Q: What does r2SCAN give for a Ga atom (bonded to 4 O; 3.33 Å from the defect) at an O vacancy holding one H (charge -1; as H on metal; the missing O was bonded to 2 In, 1 Ga and 1 Zn; nearest metals Zn at 1.8 Å, In at 1.8 Å, Ga at 1.9 Å, In at 2.7 Å and Ga at 3.3 Å) in a-InGaZnO4 cooled at a rate of 270 × 10¹² K/s (remark: such values missed their lab check; a learned potential made the glass; it may ionize in a larger cell; metals trap two of the electrons, and in HSE06 such forms are almost never as stable as charge +1; includes a lasting rearrangement of the glass)?
A: The quadrupole coupling C_Q of ⁷¹Ga is 17.2 MHz and the field-gradient asymmetry η is 0.52.